Calculated properties

Crystal & Space group & System & Method & Remark & Result \\
\hline
amorphous indium-gallium oxide (1:1 In:Ga) & - & Ga atom (bonded to 4 O at 1.81 to 1.93 Å), sample 5, generated by quenching, no defect introduced & LAK on r²SCAN geometries & such values missed their lab check; a learned potential made the glass & quadrupole coupling C_Q of ⁷¹Ga -26.7 MHz \\
Al$_{0.67}$Sc$_{0.33}$N:As (wurtzite, 8.33% of anion sites substituted) & - & zero pressure, single Al$_{32}$Sc$_{16}$N$_{44}$As$_{4}$ SQS realization, uniform (no nucleation or domain walls) switching through the layered hexagonal structure & PBEsol & the same calculation in r2SCAN+rVV10 missed its lab check; real films switch at far lower fields & intrinsic coercive field from the path's steepest slope (forward) 21.1 MV/cm; intrinsic coercive field from the path's steepest slope (backward) 21.9 MV/cm \\
amorphous indium gallium zinc oxide with an atomic ratio of In:Ga:Zn = 4:1:1 & - & Zn atom (bonded to 4 O; 3.80 Å from the defect) at an O vacancy with one H 3.2 Å away (charge -1; as H on metal; the missing O was bonded to 2 In, 1 Ga and 1 Zn; the metals nearest to the vacant site are Ga at 1.5 Å, In at 1.9 Å, In at 2.1 Å, Ga at 3.7 Å and In at 3.8 Å) & LAK on r²SCAN geometries & such values missed their lab check; a learned potential made the glass; it may ionize in a larger cell; metals trap two of the electrons, and in HSE06 such forms are almost never as stable as charge +1; includes a lasting rearrangement of the glass & quadrupole coupling C_Q of ⁶⁷Zn 18.9 MHz \\
amorphous indium gallium zinc oxide with an atomic ratio of In:Ga:Zn = 2:3:1 & - & O atom (bonded to 1 In and 3 Ga; 2.92 Å from the defect) at an O vacancy (charge 0; the missing O was bonded to 1 In, 1 Ga and 2 Zn; nearest metals Ga at 1.3 Å, Zn at 1.8 Å, Zn at 1.9 Å, In at 2.4 Å and In at 3.3 Å) & r²SCAN & such values missed their lab check; a learned potential made the glass & quadrupole coupling C_Q of ¹⁷O -2.51 MHz; field-gradient asymmetry η 0.83 \\
clean β-Si$_{3}$N$_{4}$(0001) slab & - & Si atom (in F3Si; bonded to 3 F, and to N of the surface) of reacted SiF4 (split into F3Si (on N and Si) and F (on Si)), adsorbed at an areal density of 0.67/nm² & HSE06 ΔSCF on r²SCAN+rVV10 geometries & not checked against measurements; the surface is metastable, as it has a lower form; other products may be lower & core-level Si 2p3/2 binding-energy shift (relative to Si bonded to 4 F in gaseous SiF4) -1.52 eV \\
CH$_{3}$O on Mo(110) with 10.7 preadsorbed O atoms per nm² & - & simulation cell of 1.12 nm² in the surface plane & RPBE//rev-vdW-DF2 & the same calculation in rev-vdW-DF2 missed its lab check on clean surfaces; the layer rearranges into a lower form than its reference; the layer has a lower arrangement that the search missed & formation energy (against CH4(g), H2O(g) and H2(g)) 0.32 eV; change in adsorption energy from the clean surface (positive if weaker) 0.02 eV \\
cubic Y2O3 & Ia-3 & Al on Y's site next to N on O's site, charge 0, C1 symmetry, local vibrational mode: the highest of 2 & HSE06 at r²SCAN's lattice & its lab check passed, but had no case like this; may lie within the host's longitudinal optical band & harmonic wavenumber 643 cm-1 \\
V_As near the interface of coherently strained Al$_{0.25}$Ga$_{0.75}$As on GaAs(001) & - & 5.0 Å from interface 1 on the Al$_{0.25}$Ga$_{0.75}$As side, at a site with 1 Al and 3 Ga nearest neighbours & HSE06 & one site in one model; this method missed its lab check & isotropic Al-27 hyperfine coupling of the atom with the most spin (charge state +2) 77.7 MHz \\
reaction Ti(N(CH3)2)2Cl2* + SiI3* → Ti(N(CH3)2)2Cl* + SiClI3* on Si/Ti-terminated C54-TiSi2(131) (axes a < b < c) & - & - & harmonic transition-state theory on rev-vdW-DF2 & this method missed its lab check on barriers; close to its periodic image, so may depend on the cell's size; the barrier may be far too high, as the top wasn't joined to the reactant; no saddle, as the path falls straight to the products; a reactant or product has no intact minimum & log10 of the forward rate constant in s⁻¹ (200 °C, per site at unit coverages) -1.8; log10 of the forward rate constant in s⁻¹ (300 °C, per site at unit coverages) 0.9; log10 of the forward rate constant in s⁻¹ (400 °C, per site at unit coverages) 2.7 \\
H_i defect in amorphous In-Mg-Zn oxide, cation ratio In:Mg:Zn = 3:1:2 & - & q = +1, O–H group with O–Mg = 2.04 Å, O–In = 2.09, 2.39 Å, H···O = 1.9 Å to the next O & r²SCAN & a learned potential made the glass; this method's wavenumbers just missed their lab check & harmonic O-H stretch wavenumber 3390 cm-1; O-H bond length 0.983 Å; Bader charge of H 0.61 e \\
β-ZrF$_{4}$(100) decorated with a single ZrF$_{4}$ unit & - & reaction Zr* + F* + CF3COOH(g) → Zr(CF3COO)* + HF(g) at the added Zr atom (originally bonded to 6 F), lateral cell area of 1.54 nm² & rev-vdW-DF2//r²SCAN+rVV10 & not checked against measurements & reaction energy of the ligand's uptake -0.31 eV \\
organosilicate glass (SiCOH) with CH2 as a quarter of its bridges (modelled as Si32C16O48H32) & - & one NH3 molecule, at one cell's bottleneck, in a ring of 10 Si, 3 C and 7 O atoms, centred 2.07 Å from the nearest atom of the undisturbed glass, closest contact H to O 1.94 Å, at the transition state & r²SCAN+rVV10 & the glass is a bond-switching model & Bader charge of the molecule 0.02 e; longest bond length in the molecule 1.017 Å; largest displacement of an atom of the glass 0.94 Å; strain energy of the glass 0.49 eV \\
monoclinic HfO$_{2}$ & - & $\mathrm{In_{Hf}}$–$\mathrm{Ti_{Hf}}$ complex, ground-state configuration in each charge state & r²SCAN & the pair may not be bound; not checked against measurements & relaxation volume (charge -3, Fermi level at the valence band top) 9.6 Å³; relaxation volume (charge -3, Fermi level at the conduction band bottom) 7.0 Å³ \\
bare zinc-blende ZnS(110) & - & O atom (bonded to S and Zn of the surface; O-surface S 1.65 Å, O-surface Zn 1.99 Å) of reacted O3 (split into 3 × O (on S and Zn)), adsorbed at an areal density of 0.82/nm² & r²SCAN+rVV10 & other products may be lower & height above the adsorbate-free surface's top heavy atom -0.5 Å \\
interstitial H in amorphous In-W oxide (In:W = 5:1) & - & 165-atom sample no. 2 & r²SCAN + transition-state theory & a learned potential made the glass; the activation energy is too high, to judge by measurements on In-Ga-Zn oxides & log10 of the defect's diffusivity in cm²/s (charge +1, at 100 °C) -23.6; log10 of the defect's diffusivity in cm²/s (charge +1, at 200 °C) -18.9; log10 of the defect's diffusivity in cm²/s (charge +1, at 300 °C) -15.9; log10 of the defect's diffusivity in cm²/s (charge +1, at 400 °C) -13.8 \\
reaction CuCl* → Cu* + Cl* on Al/Cu-terminated θ-CuAl2(101) & - & - & optB88-vdW//rev-vdW-DF2 & this method puts whole depositions too far uphill & reaction energy (each species adsorbed separately) -0.17 eV \\
bare ruthenium (0001) substrate & - & band of the umbrella of CH3 bonded to three Ru (3 modes per cell) at the reacting site after the step AlMe2* → AlMe* + Me* (earlier: AlMe3 monomer dissociates at its bond to Me), lateral cell size 1.0 nm² & PBEsol & not checked against measurements; one Me had left the Al atom beforehand, which the equation doesn't show; the product may have lower forms & infrared intensity (per cell, field normal to the surface) 45 km/mol \\
single Nb adatom at an A step (with a square microfacet) of Os(0001) & - & - & transition-state theory on PBEsol with r²SCAN+rVV10's prefactor & the same calculation in r2SCAN+rVV10 missed its lab check on barriers & rate per path of descending the step by a hop (25 °C) 2.6e-06 s⁻¹; rate per path of descending the step by a hop (100 °C) 0.011 s⁻¹; rate per path of descending the step by a hop (250 °C) 150 s⁻¹; rate per path of descending the step by a hop (400 °C) 30000 s⁻¹ \\
interstitial H in amorphous In-La oxide (In:La = 5:1) & - & charge -1, as a hydroxyl whose O is bonded to In at 2.13 Å, In at 2.25 Å, La at 2.49 Å, with the next O 1.72 Å from H & r²SCAN & a learned potential made the glass; this method's wavenumbers just missed their lab check & harmonic O-H stretch wavenumber 3229 cm-1; O-H bond length 0.987 Å; Bader charge of H 0.61 e \\
rutile GeO$_{2}$ (P42/mnm) doped with F on 3.12% of the O sites (2.2×10²¹ cm⁻³) & - & neutral dopants in a periodic supercell, undoped r2SCAN lattice parameters & r²SCAN & the same calculation in HSE06 missed its lab check & change from spin-orbit coupling in the optical effective mass (undoped host with as many electrons in rigid bands) 0.0 % \\
perovskite CaTiO3 with 1 La for Ca and 1 K for Ca in 8 formula units & - & lowest arrangement found, stress-free, space group R3, pseudocubic axes a ≤ b ≤ c, single domain at 0 K and fixed strain & PBEsol & the same calculation in r2SCAN+rVV10 missed its lab check; the perovskite cell's tilts and polarity may come from its cation order; seems to include a switch that may be irreversible; the cell is polar, so this may be a frozen ferroelectric's response; r2SCAN+rVV10 overestimates undoped CaTiO3's permittivity & permittivity between fields of ±1 MV/cm (along c) 338; polarization induced by 1 MV/cm (along c, in the stiffer sense) 7.42 μC/cm²; energy density stored at 1 MV/cm (along c, in the stiffer sense) 3.41 J/cm³; polarization induced by 1 MV/cm (along c, in the softer sense) 52.23 μC/cm²; energy density stored at 1 MV/cm (along c, in the softer sense) 3.39 J/cm³ \\
amorphous indium gallium zinc oxide with an atomic ratio of In:Ga:Zn = 1:3:2 & - & O atom (of those within 4 Å) whose 1s level changes most at an O vacancy holding one H (charge +1) & LAK on r²SCAN geometries & such values missed their lab check; a learned potential made the glass; some sites include a lasting rearrangement of the glass & size of the quadrupole coupling C_Q of ¹⁷O (mean over 24 sites) 3.93 MHz; size of the quadrupole coupling C_Q of ¹⁷O (lowest of 24 sites) 1.34 MHz; size of the quadrupole coupling C_Q of ¹⁷O (highest of 24 sites) 6.04 MHz; scatter (1σ) of the size of the quadrupole coupling C_Q of ¹⁷O (over 24 sites) 1.37 MHz; size of the quadrupole coupling C_Q of ¹⁷O (mean over the 6 sites where it's bonded to 2 Ga and 1 Zn) 4.81 MHz \\
β-Ga$_{2}$O$_{3}$ & C2/m, no. 12 & $\mathrm{F_{O}}$–$\mathrm{Li_{Ga}}$ complex, charge +2, spin 3/2, on the Ga site with 4 O at a mean 1.84 Å and the O site with 4 Ga at a mean 2.01 Å, about Cs symmetry, nucleus: Ga with 6 O at 1.93 to 2.06 Å, 2.02 Å from the atom with the most spin, mean of 2 alike & HSE06 & the ground state is unsure; the isotropic part lacks core polarization & principal ⁶⁹Ga hyperfine value (smallest in size) -20.7 MHz; principal ⁶⁹Ga hyperfine value (middle in size) -20.9 MHz; principal ⁶⁹Ga hyperfine value (largest in size) -21.5 MHz \\
cubic GaAs & - & $\mathrm{Te_{As}}$–$\mathrm{v_{Ga}}$ complex, charge -2, atom: Ga with 3 As at 2.44 to 2.45 Å and 1 Te at 2.63 Å, 2.6 Å from the defect & PBEsol ΔSCF on r²SCAN geometries & such values missed their lab check, which had only other elements; one k-point can split like atoms by about 0.3 eV & core-level Ga 2p binding-energy shift (relative to the perfect crystal) -0.30 eV \\
thermal ALD of CuAl on Al/Cu-terminated η2-CuAl(001) (axes b < c < a) from Cu(dmap)2, then Al(CH3)3, then H2 & - & doses: 10 Pa for 2 s then 100 Pa for 10 s then 100 Pa for 10 s, with 5 s purges, dmap: 1-dimethylamino-2-propoxide & a mean-field microkinetic model on r²SCAN+rVV10//rev-vdW-DF2 (worse than guessing on published processes) & this model missed its lab check; growth from the precursor alone may be false; the precursor already loosens a ligand as it lands; the model has no sink for the precursor's carbon, so any that stays limits growth; saturation is unsure, as dense layers rebuild the surface; self-limited growth, off the film's composition, with solid C favoured; the amount may depend on the film's assumed reach & net Al growth per cycle (200 °C) 0.43 atoms/nm²; net Cu growth per cycle (200 °C) 2.7 atoms/nm² \\
(101) surface of α-cristobalite SiO$_{2}$ bearing 2.4 trimethylsiloxy and 2.4 OH groups per square nanometer & - & F atom (bonded to Ti; one of 4 alike) of intact adsorbed TiF4, adsorbed at an areal density of 0.61/nm² & r²SCAN ΔSCF on r²SCAN+rVV10 geometries & its lab check passed, but had no case like this; one of several forms of this termination & core-level F 1s binding energy (from the vacuum level of the adsorbate-free surface, calibrated to one measured line) 690.52 eV \\
AlN(0001) slab with three F adatoms per four first-layer Al atoms & - & S atom (bonded to H and C, and to Al of the surface; donating an H bond to F) of intact adsorbed EtSH, adsorbed at an areal density of 1.00/nm² & PBEsol ΔSCF on r²SCAN+rVV10 geometries & its lab check passed, but had no case like this; the slab has an unscreened polarization field; the slab's own field lowers the top's lines by roughly 0.55 eV against the substrate's; a bond of the surface opens & core-level S 2p3/2 binding energy (from the vacuum level of the adsorbate-free surface, calibrated to one measured line) 169.89 eV \\
bare WO$_{3}$(001) in the monoclinic phase & - & reaction NH3 → NH2* + H* (dissociative adsorption), 1.08 nm² slab cell & transition-state theory on r²SCAN+rVV10 & this method missed its lab check on barriers; the saddle may be that of another motion & log10 of the rate of crossing the barrier in s⁻¹ (from the gas at 1 Torr, per free site, 400 °C) -1.3; log10 of the rate constant of crossing the barrier in s⁻¹ (from the adsorbed state, 100 °C) -12.6; log10 of the rate constant of crossing the barrier in s⁻¹ (from the adsorbed state, 200 °C) -7.1; log10 of the rate constant of crossing the barrier in s⁻¹ (from the adsorbed state, 300 °C) -3.6; log10 of the rate constant of crossing the barrier in s⁻¹ (from the adsorbed state, 400 °C) -1.1 \\
H/Si(001)-(2×1) (fully covered apart from the reacting sites) & - & band of the Si-H stretch of SiH3 bonded to Si (mixed with the Si-H stretch of SiH3 bonded to C; one mode per cell) at the reacting site after the step Si2H6(g) → SiH3* + SiH3* (at the two atoms of one dimer (bare Si and bare C)), lateral cell size 2.4 nm² & PBEsol & the product may have lower forms & mean length of the stretching bonds 1.500 Å \\
lone Mg adatom on a suspended 1T-PtSe$_{2}$ sheet, one layer thick, with a single Pt vacancy & - & - & HSE06+rVV10 on r²SCAN+rVV10 geometries & not checked against measurements; may not be converged; a trap on the path costs more to leave; from below, a trap on the path costs more to leave; leaving the opening costs more; this method shows no barrier at that structure & barrier to pass through the sheet from where it lands (from above) -0.18 eV \\
gaseous HSO2 & - & name: hydridodioxosulfur & binary-encounter-Bethe (BEB) theory on G0W0 levels//ωB97X-D3(BJ) & this method missed its lab check & peak total electron-impact ionization cross section 6.26 Å² \\
amorphous gallium-zinc oxide (1:5 Ga:Zn) & - & Zn atom (bonded to 5 O at 1.97 to 2.33 Å), sample 6, generated by quenching, no defect introduced & r²SCAN with semicore states & such values missed their lab check; a learned potential made the glass & quadrupole coupling C_Q of ⁶⁷Zn 26.7 MHz \\